{"formula": "rock-salt magnesia", "case": "interstitial Zn (Zn(i)) diffusion, path: the lowest for long-range travel, charge 0", "xc": "r²SCAN", "remark": "not checked against measurements", "migration energy ΔEm [eV]": 0.85, "migration volume (positive if pressure raises the barrier) [Å^3]": 3.5, "biaxial strain sensitivity of the activation energy for migration, (001) plane, tension positive, signed minimum over orientations [meV/%]": -60, "highest slope of migration energy vs. tensile biaxial strain in the (001) plane among hop orientations [meV/%]": -34, "(∂Em/∂ε)_min over orientations, uniaxial stress along [110], tension positive [meV/%]": -106, "max. dE_m/dε over orientations (uniaxial stress ∥ [110], tensile ε > 0) [meV/%]": 49}
{"formula": "N2TaTi", "sg": "I41/amd, no. 141", "case": "interstitial Si (Si(i)) diffusion, an ordered alloy", "xc": "RPBE on r²SCAN geometries", "remark": "not checked against measurements; sensitive to the numerical settings", "migration energy along [100] [eV]": 1.51, "migration barrier in all three dimensions [eV]": 1.71, "formation energy of the highest transition state for Si migration, referenced to bulk Si [eV]": 9.16, "migration barrier for purely interstitial diffusion, without occupying a host lattice site [eV]": 1.06}
{"formula": "trinickel silicide (Ni3Si)", "sg": "Pm-3m, no. 221", "case": "vacancy-mediated migration of Os, on Ni's site, paired with a vacancy of Ni", "xc": "optB86b-vdW on r²SCAN geometries", "remark": "not checked against measurements; activation energies built on it missed their lab check", "migration barrier in all three dimensions [eV]": 1.25, "peak energy of the highest impurity–vacancy exchange step, measured from the most strongly bound impurity–vacancy pair [eV]": 1.25}
{"formula": "AlNTi2", "sg": "P63/mmc, no. 194", "case": "interstitial Re (Re(i)) diffusion", "xc": "optB86b-vdW on r²SCAN geometries", "remark": "not checked against measurements", "barrier to migration parallel to the (001) plane [eV]": 0.69, "formation energy of the highest transition state for Re migration, referenced to bulk Re [eV]": 3.42}
{"formula": "RuSi", "sg": "Pm-3m", "case": "Hf migration by the vacancy mechanism, on Ru's site, paired with a vacancy of Ru", "xc": "RPBE on r²SCAN geometries", "remark": "not checked against measurements; an upper bound; activation energies built on it missed their lab check", "migration barrier in all three dimensions [eV]": 3.14, "peak energy of the highest impurity–vacancy exchange step, measured from the most strongly bound impurity–vacancy pair [eV]": 2.64}
{"formula": "Al3Ni2", "sg": "P-3m1, no. 164", "case": "vacancy-mediated migration of Zn, on Ni's site, paired with a vacancy of Ni", "xc": "RPBE on r²SCAN geometries", "remark": "not checked against measurements; an upper bound; activation energies built on it missed their lab check", "barrier to migration parallel to the (001) plane [eV]": 2.62, "upper bound on the barrier to 3D long-range migration, Em [eV]": 2.65, "peak energy of the highest impurity–vacancy exchange step, measured from the most strongly bound impurity–vacancy pair [eV]": 1.39}
{"formula": "molybdenum phosphide (MoP)", "sg": "P-6m2, no. 187", "case": "vacancy-mediated migration of W, on Mo's site, paired with a vacancy of Mo", "xc": "optB86b-vdW on r²SCAN geometries", "remark": "not checked against measurements; a structure wasn't relaxed in its final electronic state; activation energies built on it missed their lab check", "barrier to migration parallel to the (001) plane [eV]": 4.33, "upper bound on the barrier to 3D long-range migration, Em [eV]": 5.64, "peak energy of the highest impurity–vacancy exchange step, measured from the most strongly bound impurity–vacancy pair [eV]": 4.33}
{"formula": "diffusion of the pair of substitutional Co and a vacancy on Cu sites in bulk θ-CuAl2", "xc": "r²SCAN", "remark": "not checked against measurements", "activation barrier for migration [eV]": 2.22}
{"formula": "tantalum mononitride (TaN)", "sg": "P-62m, no. 189", "case": "interstitial Co (Co(i)) diffusion", "xc": "PBEsol on r²SCAN geometries", "remark": "not checked against measurements", "migration energy along [001] [eV]": 1.64, "migration barrier in all three dimensions [eV]": 2.86}
{"formula": "niobium diboride (NbB2)", "sg": "P6/mmm, no. 191", "case": "interstitial Ti (Ti(i)) diffusion", "xc": "PBEsol on r²SCAN geometries", "remark": "not checked against measurements", "barrier to migration parallel to the (001) plane [eV]": 0.99, "migration barrier in all three dimensions [eV]": 1.41, "formation energy of the highest transition state for Ti migration, referenced to bulk Ti [eV]": 10.41, "relative energy of the true interstitial configuration, referenced to the most stable configuration with the atom on a host site [eV]": 0.42, "migration barrier for purely interstitial diffusion, without occupying a host lattice site [eV]": 0.63}
{"formula": "divanadium nitride (V2N)", "sg": "P-31m, no. 162", "case": "vacancy-mediated migration of Cd, on V's site, paired with a vacancy of V", "xc": "PBEsol on r²SCAN geometries", "remark": "not checked against measurements; activation energies built on it missed their lab check", "migration barrier in all three dimensions [eV]": 3.01, "peak energy of the highest impurity–vacancy exchange step, measured from the most strongly bound impurity–vacancy pair [eV]": 1.24}
{"formula": "migration of O vacancies along the (-101) twin boundary in the monoclinic phase of HfO2", "case": "charge 0", "xc": "HSE06", "remark": "the same calculation in r2SCAN missed its lab check; not relaxed in its magnetic state", "migration barrier along [010] [eV]": 2.24, "migration barrier along the easiest direction, referenced to bulk [eV]": -0.11, "migration barrier in the easiest direction minus the bulk's, plus the segregation energy [eV]": -0.27}